Simulation summary

Formula; Space group; Case; Method; Remark; Result; expt.
hexagonal V₄AuAlC₂; No. 187; -; LDA; -; D(E) averaged from about 0.4 eV below to about 0.4 eV above EF 0.573 states/eV per atom; -
trigonal GaAlTeSe; No. 156; -; r2SCAN+D4; -; "theoretical widest band gap in the vicinity of the Fermi level 1.019 eV; theoretical highest occupied to lowest unoccupied eigenvalue gap 1.019 eV"; -
MgSnN2; Pna21; (100) surface, 14.8 Å film; MS1; doubtful: it includes the strain energy of another functional's geometry; γ_surf 1.71 J/m2; -
tetragonal Ba₂AuSb; No. 123; point defect La(Ba), 1 in 16; r²SCAN; -; "a-axis length 5.750 angstrom; cell parameter along the c axis 4.245 angstrom; mean dopant-site bond length (CN = 8) 3.320 angstrom; ΔV_atom/V_atom -1.006 %"; -
full-Heusler Rh₂NiSn(110); -; 8.6 Å film; GGA-PBEsol; -; "D(E) averaged from about 0.2 eV below to about 0.2 eV above EF 1.248 states/eV per atom; spin polarization near EF -58.11 %; max. atomic spin moment ms 0.723 Bohr magnetons"; -
rhombohedral V₃Cr₂Al₂(10-11); No. 166; 14.3 Å film; GGA-PBEsol; doubtful; net magnetic moment μ 0.26 μ_B/atom; -
orthorhombic MnFe₄(001); No. 69; 9.9 Å film; HSE06; -; net magnetic moment μ 2.91 μ_B/atom; -
baddeleyite-type hafnium oxide(110); -; 3.6 Å film; r²SCAN; -; electron affinity 2.26 eV; HfO2 (phase not stated): electron affinity = 2.7 eV